Ag1 Ga4 In1 S4 Se4 (space group P-42m), +0.75% [110]/[001] shear strain by r²SCAN => lowest zone-center optical phonon frequency (negative if imaginary) 38.61 cm^-1
Heusler TiCu2Al, ε_biax = +1% in the (110) plane by PET-OMAD-S (machine-learned potential) => lowest zone-center optical phonon frequency (negative if imaginary) 122.7 cm^-1
rhombohedral Bi2Te3 (space group R-3m) by DFT-LDA => lowest zone-center optical phonon frequency (negative if imaginary) 42.72 cm^-1
Mg2 Pb5 S5 Se2 (space group R3m) by MACE-MPA-0 (machine-learned potential) => lowest zone-center optical phonon frequency (negative if imaginary) 23.71 cm^-1
Al4 In1 P5 (space group R3m) by PET-OMat-S (machine-learned potential) => lowest zone-center optical phonon frequency (negative if imaginary) 52.25 cm^-1, directionally averaged lattice thermal conductivity κL at 300 K 31.90 W/mK, lattice thermal conductivity perpendicular to the c axis at 300 K 41.31 W/mK, κL,c(300 K) 13.07 W/mK, direction-averaged lattice contribution to the thermal conductivity at 300 K with every element isotopically pure 31.95 W/mK
As1 In2 O8 Ta1 (space group Cmmm) by GGA-PBEsol => lowest zone-center optical phonon frequency (negative if imaginary) -79.07 cm^-1
N1 Rb1 S3 (space group R3m) by r²SCAN => lowest zone-center optical phonon frequency (negative if imaginary) 50.36 cm^-1
Y2PdAg (space group P4/mmm), +1% biaxial strain in the (110) plane by GGA-PBEsol => lowest zone-center optical phonon frequency (negative if imaginary) 77.90 cm^-1
Au2 Ge1 Sn1 Sr1 (space group Imm2) by r²SCAN => lowest zone-center optical phonon frequency (negative if imaginary) 26.84 cm^-1
Be2CdHgSe4 (space group I-4) by PBEsol+SOC => lowest zone-center optical phonon frequency (negative if imaginary) 46.15 cm^-1
S1 Sb1 V2 (space group R3m) by GGA-PBEsol => lowest zone-center optical phonon frequency (negative if imaginary) 124.0 cm^-1
Be1 Se2 Te2 Zn3 (space group Pmm2), at 1.5 GPa by r²SCAN => lowest zone-center optical phonon frequency (negative if imaginary) 49.91 cm^-1, mean high-frequency relative permittivity 6.951, mean long-wavelength refractive index 2.636
PdMgSn (space group F-43m) by r²SCAN => lowest zone-center optical phonon frequency (negative if imaginary) 153.2 cm^-1
Ag3 Rb1 Te2 (space group P-3m1) by GGA-PBEsol => lowest zone-center optical phonon frequency (negative if imaginary) 38.58 cm^-1, mean high-frequency relative permittivity 6.091, mean long-wavelength refractive index 2.468, signed birefringence (nε − nω) -0.180
tetragonal yttrium dicarbide, -2% uniaxial deformation along [110] by CHGNet 0.3.0 (machine-learned potential) => lowest zone-center optical phonon frequency (negative if imaginary) 138.5 cm^-1
Ni1 W1 (space group P4/mmm) by GGA-PBEsol => lowest zone-center optical phonon frequency (negative if imaginary) 174.6 cm^-1